{"formula": "Ta3VO10", "sg": "Pm", "case": "+0.75% biaxial strain in the (100) plane", "xc": "DFT-PBEsol", "energy relative to the unstrained cell [meV/atom]": 1.992, "mean in-plane stress, positive in tension [GPa]": 3.241}
{"formula": "Cs2PtCl6", "sg": "Fm-3m, No. 225", "case": "+1.5% uniaxial strain along [001], other dimensions held", "xc": "DFT-PBE", "energy relative to the unstrained cell [meV/atom]": 0.325, "uniaxial stress, positive in tension [GPa]": 0.207}
{"formula": "TiO2-II", "sg": "Pbcn, No. 60", "case": "+0.5% uniaxial strain along [001]", "xc": "PET-MAD-S 1.6 (machine-learned potential)", "energy relative to the unstrained cell [meV/atom]": 0.223, "uniaxial stress, positive in tension [GPa]": 1.381}
{"formula": "MoSSe", "sg": "P-6m2, No. 187", "case": "+0.5% uniaxial strain along [0001]", "xc": "DFT (LDA)", "energy relative to the unstrained cell [meV/atom]": 0.044, "uniaxial stress, positive in tension [GPa]": 0.250}
{"formula": "YSc7N8", "sg": "P2/m", "case": "-4.5% biaxial strain in the (001) plane", "xc": "DFT-PBEsol", "energy relative to the unstrained cell [meV/atom]": 76.41, "mean in-plane stress, positive in tension [GPa]": -24.86}
{"formula": "sinoite (Si2N2O)", "case": "+2.4% uniaxial strain along [100], other dimensions held", "xc": "PET-MAD-S 1.6+D3(BJ) (machine-learned potential)", "energy relative to the unstrained cell [meV/atom]": 6.436, "uniaxial stress, positive in tension [GPa]": 7.373}
{"formula": "rock-salt PbTe", "case": "+1.2% uniaxial strain along [001]", "xc": "DFT-PBEsol", "energy relative to the unstrained cell [meV/atom]": 1.698, "uniaxial stress, positive in tension [GPa]": 1.409}
{"formula": "Sr3HfMn2O9", "sg": "P4mm, No. 99", "case": "-1.5% biaxial strain in the (001) plane", "xc": "PET-OMat-S (machine-learned potential)", "energy relative to the unstrained cell [meV/atom]": 5.631, "mean in-plane stress, positive in tension [GPa]": -4.665}